Formula & Symmetry & System & Theory & Remark & Surface energy σ [J m⁻²] \\
\hline
Zr3P & Pnma & (110) surface & DFT-r2SCAN & - & 1.8 \\
MgPd11P2 & P4/mmm & (112) surface & DFT-r2SCAN & - & 1.5 \\
Tc₄N (112̄) surface & C2/m, monoclinic & - & DFT-r2SCAN & - & 2.0 \\
Ti₂Ir₅Ga (201) surface & P4/mmm, tetragonal & - & DFT-r2SCAN & - & 2.3 \\
CuBeAlSi₂S₇ (112̄0) surface & P3₁, trigonal & - & DFT-r2SCAN & may be polar & 0.5 \\
Na3CuTa4O12 & P-4m2 & (112) surface & DFT-r2SCAN & - & 1.3 \\
TaNiB (112) surface & Pnma, orthorhombic & spin polarization neglected & DFT-r2SCAN & - & 3.3 \\